crystal, space group, case, theory, remark, energy of formation [eV]
Mg5Zn, P4/mmm, "neutral O interstitial, 54-atom cell, Zn-rich", DFT-PBEsol, -, -4.2
SrMgCu2Si2, P-3m1, "neutral Cu antisite on the Mg site, 24-atom cell, from the pure elements", SevenNet-l3i5 (machine-learned potential), -, 0.7
Zn3Al2Sn3N8, Pm, "neutral N-site vacancy (site 3 of 8), 32-atom cell, from the pure elements", DFT-HSE06, doubtful: it includes the strain energy of another functional's geometry, 2.1
HfZr2N3, P-6m2, "neutral Zr vacancy (site 3 of 3), 48-atom cell, from the pure elements", mBEEF, doubtful: it includes the strain energy of another functional's geometry, 3.8
Ca3Mg2Ga4, C2/m, "neutral Ca vacancy (11-fold site), 27-atom cell, from the pure elements", PET-MAD-S 1.6 (machine-learned potential), -, 2.2
AuAg2In, P-3m1, "neutral In-on-Au antisite, 36-atom cell, from the pure elements", DFT-PBEsol, doubtful, -0.3
TaSnSe2, P63/mmc, "neutral B interstitial, 32-atom cell, from the pure elements", DFT-HSE06, doubtful: it includes the strain energy of another functional's geometry, 2.2
YPd2Al, P63/mmc, "neutral Y-on-Pd antisite, 32-atom cell, from the pure elements", rMS-RPBEl, doubtful: it includes the strain energy of another functional's geometry, 3.0
CdSiAs2, P-4m2, "neutral Cd antisite on the As site, 32-atom cell, from the pure elements", DFT-HSE06, doubtful: it includes the strain energy of another functional's geometry, 1.4
SrPdAg4, P-6m2, "neutral Ag antisite on the Pd site, 36-atom cell, from the pure elements", DFT-HSE06, doubtful: it includes the strain energy of another functional's geometry, 0.8
SrSnO3, P2_1/m, "neutral O-site vacancy (site 1 of 3), 30-atom cell, from the pure elements", r2SCAN+rVV10, -, 2.9
layered LiMoO2, R-3m, "neutral Li antisite on the Mo site, 28-atom cell, from the pure elements", DFT-r2SCAN, -, -3.2